At the PBE0-D3(BJ)//ωB97X-D3(BJ) level, the gas-phase dissociative ionization e⁻ + Ti(SH)2 → Ti(SH) + SH⁺ + 2 e⁻ (remark: not checked against measurements) shows a thermodynamic threshold energy at 0 K of 14.04 eV.
At the CCSD(T)//ωB97X-D3(BJ) level, the gas-phase dissociative ionization e⁻ + c-C4H7F → C4H6F⁺ (SMILES F[C]1CCC1) + H + 2 e⁻ (parent molecule: fluorocyclobutane) shows a thermodynamic threshold energy at 0 K of 11.32 eV.
According to PBE0-D3(BJ)//ωB97X-D3(BJ), the gas-phase electron–SiHFI$_2$ collision process yielding the SiHFI⁺ fragment ion, a neutral I atom and 2 free electrons (remark: not checked against measurements) has a thermodynamic threshold energy at 0 K of 10.96 eV.
At the PBE0-D3(BJ)//ωB97X-D3(BJ) level, the gas-phase ion-pair formation e⁻ + Sn(iPr) → Sn⁻ + iPr⁺ + e⁻ (remark: not checked against measurements) shows a thermodynamic threshold energy at 0 K of 7.92 eV.
According to B2GP-PLYP-D3(BJ)//ωB97X-D3(BJ), the gas-phase dissociative ionization e⁻ + Rh(allyl)(CO) → Rh(CO)⁺ + allyl + 2 e⁻ (remark: not checked against measurements) has a thermodynamic threshold energy at 0 K of 11.04 eV.
According to B2GP-PLYP-D3(BJ)//ωB97X-D3(BJ), the gas-phase dissociative ionization e⁻ + AsH(NMe2) → AsH⁺ + NMe2 + 2 e⁻ (remark: not checked against measurements) has a thermodynamic threshold energy at 0 K of 11.87 eV.
At the CCSD(T)//ωB97X-D3(BJ) level, the gas-phase electron–CHI$_2$ collision process yielding the CHI⁺ fragment ion, a neutral I atom and 2 free electrons (remark: not checked against measurements) shows a thermodynamic threshold energy at 0 K of 10.94 eV.
At the B2GP-PLYP-D3(BJ)//ωB97X-D3(BJ) level, the gas-phase dissociative electron attachment e⁻ + Ge(dmamp)2 → Ge(dmamp)⁻ (rearranged) + dmamp (dmamp: 1-dimethylamino-2-methyl-2-propoxo) (remark: not checked against measurements) shows a thermodynamic threshold energy at 0 K of 4.25 eV.
At the r2SCAN-D4//ωB97X-D3(BJ) level, the gas-phase dissociative electron attachment e⁻ + AsCl2(OtBu) → AsCl(OtBu) + Cl⁻ (remark: not checked against measurements) shows a thermodynamic threshold energy at 0 K of -0.25 eV.
At the B2GP-PLYP-D3(BJ)//ωB97X-D3(BJ) level, the dipolar dissociation (DD) channel e⁻ + CrOBr$_2$ → O⁻ + [CrBr$_2$]⁺ + e⁻ (gas phase) (remark: not checked against measurements; spin-contaminated) shows a thermodynamic threshold energy at 0 K of 12.76 eV.
According to ωB97M-V//ωB97X-D3(BJ), the gas-phase dissociative ionization e⁻ + NbOBr2 → NbBr2 + O⁺ + 2 e⁻ (remark: not checked against measurements) has a thermodynamic threshold energy at 0 K of 21.02 eV.
According to B2GP-PLYP-D3(BJ)//ωB97X-D3(BJ), the gas-phase ion-pair formation e⁻ + As(vinyl)3 → As(vinyl)2⁺ + C2H3⁻ + e⁻ (remark: not checked against measurements) has a thermodynamic threshold energy at 0 K of 9.56 eV.
According to B2GP-PLYP-D3(BJ)//ωB97X-D3(BJ), dissociative electron capture by gaseous TiCl$_3$(OAc) to form the TiCl$_3$⁻ anion and neutral OAc (remark: not checked against measurements) has a thermodynamic threshold energy at 0 K of 2.21 eV.
According to CCSD(T)//ωB97X-D3(BJ), the gas-phase dissociative electron attachment e⁻ + MoOCl(NMe2) → MoCl(NMe2) + O⁻ (remark: not checked against measurements; some of this molecule's thresholds have a large triples correction; a ground state's spin is unsure) has a thermodynamic threshold energy at 0 K of 5.21 eV.
At the r2SCAN-D4//ωB97X-D3(BJ) level, the gas-phase dissociative ionization e⁻ + Zn(OH)(iPr-amd) → Zn(OH)⁺ + iPr-amd + 2 e⁻ (iPr-amd: N,N'-diisopropylacetamidinato) (remark: not checked against measurements) shows a thermodynamic threshold energy at 0 K of 12.39 eV.
At the ωB97M-V//ωB97X-D3(BJ) level, the gas-phase DEA pathway from P(SH)$_3$ to the fragment anion SH⁻ and its neutral counterpart P(SH)$_2$ (remark: not checked against measurements) shows a thermodynamic threshold energy at 0 K of 0.36 eV.